A neutral Cu vacancy (site 3 of 5) in Pt2NiAgCu8 (P2/m) (24-atom cell) was studied in DFT (r2SCAN), where its electronic density of states near the Fermi level (within about 0.4 eV) equals 0.577 states/eV per atom.
A Ru atom occupying a Mn lattice site (site 2 of 2) in MnP₄ (Cc, #9) (1 in 8) was studied in PET-OMat-S (machine-learned potential), where its substitutional energy equals -0.13 eV.
Within PET-OMAD-S (machine-learned potential), the neutral Cu vacancy (8-fold site) in MgCu₅ (P6/mmm, #191) (36-atom cell, Cu-rich) is found to have a ΔEf of 1.00 eV.
Within hybrid DFT (HSE06), CoIn₅ (I4/mcm, #140) is found to have a computed bandgap energy of 0.00 eV.
Within DFT (r2SCAN), AcCuOS (P4/nmm) is found to have an average volume per atom of 18.2 Å³ per atom.
The neutral S vacancy in Ti₄SiC₂S (P6̄m2, #187) (32-atom cell) was studied in r2SCAN-L, where its electronic density of states near the Fermi level (within about 0.4 eV) equals 0.450 states/eV per atom.
Ti substituting for Sc in ScBiSe3 (R3m) (14.3% Ti) was studied in HSE06+D3(BJ) (remark: doubtful), where its computed largest Eg near the Fermi energy equals 1.643 eV.
Within hybrid DFT (HSE06), the neutral La vacancy in La₂Ru₃RhGe₄ (P4̄m2, #115) (30-atom cell, from the pure elements) (remark: doubtful: it includes the strain energy of another functional's geometry) is found to have a ΔEf of 5.17 eV.
Mg2Zn3S2Te3 (R3m) was studied in hybrid DFT (HSE06), where its computed lowest direct bandgap equals 1.627 eV.
A Cu atom occupying a Ni lattice site (site 2 of 4) in Pt₃PdNi₄ (P4mm, #99) (12.5% Cu) was studied in DFT (PBEsol), where its electronic density of states near the Fermi level (within about 0.4 eV) equals 1.412 states/eV per atom, its spin polarization near the Fermi level equals -37.11 %, its total magnetic moment per cell equals 7.16 μ_B and its highest spin magnetic moment among all atomic sites equals 0.803 μ_B.
Within rSCAN, the neutral Ge vacancy in La₄Ge₃ (I4̄3d, #220) (28-atom cell) (remark: doubtful) is found to have an electronic density of states near the Fermi level (within about 0.4 eV) of 0.705 states/eV per atom.
Within DFT (r2SCAN), a Sb atom occupying a S lattice site (site 4 of 4) in MgCd₅S₆ (R3, #146) (4.17% Sb) is found to have a total magnetic moment per cell of 1 μ_B and a highest spin magnetic moment among all atomic sites of 0.303 μ_B.